First-principles data

## hexagonal RhHo2Si3 in P63/mmc
r²SCAN results
phonon energy at 50% accumulation of the 77 K electrical resistivity: 14 meV